Formula	Symmetry	Case	Functional	Calculated gap between filled and empty levels [eV]
tetragonal Bi2 O2 Se1	I4/mmm	As_Se defect, 1 in 5	DFT-LDA	0.000
Sb4Se3Te3	P-1	-	PBEsol+D3	0.065
rhombohedral Ge3 Si1	R3̄m	neutral V_Si defect, 72-atom cell	GFN1-xTB (tight binding)	0.000
trigonal Al8 S3 Se5	P3m1	neutral V_Se defect (site 5 of 5), 48-atom cell	PBE0@PBE	2.324